Computed values

PBEsol run on WCo4Al3 (space group I4/mmm) finished: volume = 11.9 Å³ per atom
PBEsol run on CuNiRh (space group P4mm, tetragonal) finished: bulk modulus = 219 GPa
r²SCAN run on MoTi3Si2 (space group P-3m1, trigonal) finished: computed band gap = 0.00 eV
r²SCAN run on HgCu2SiSe2S2 (space group Fmm2, orthorhombic) finished: mean distance from Se to its 4 nearest neighbours = 2.447 Å
LDA run on ordered AlP0.4Sb0.6 (space group I-4m2, tetragonal) finished: formation energy = -0.31 eV per atom
r²SCAN run on ordered Ba0.25Sr0.75O (space group Pm-3m, cubic), at p = 4 GPa finished: lowest optical phonon at the zone centre (negative if imaginary) = 79.18 cm⁻¹, mean lattice thermal conductivity at 300 K = 6.864 W/(m K), mean lattice thermal conductivity at 300 K with a single isotope of each element = 6.881 W/(m K)
HSE06 run on CaAg4Sb2 (space group R-3m) finished: elastic constant C33 = 76.76 GPa, elastic constant C44 = 11.96 GPa, Poisson's ratio (Hill average) = 0.354, longitudinal speed of sound in a polycrystal = 3.244 km/s, transverse speed of sound in a polycrystal = 1.542 km/s, elastic Debye temperature = 182.6 K
PBEsol run on GaHg2AuTe4 (space group I-42m, tetragonal) finished: bulk modulus = 48 GPa